Computed values

| compound | space group | functional | bulk elastic modulus [GPa] |
|---|---|---|---|
| Ti8FeRuPd2 | I4/mmm | MACE-MPA-0 (machine-learned potential) | 166 |